Simulation summary

With HSE06 hybrid DFT, we obtain for a vanadium atom occupying a silicon lattice site in alpha-quartz SiO2 in P3221 (charge -1, spin 1, about C2 symmetry, nucleus: O with 1 Si at 1.58 Å and 1 V at 1.86 Å, 1.86 Å from the atom with the most spin, mean of 4 alike) a p-orbital spin population in the atom's PAW sphere of 0.011 electrons.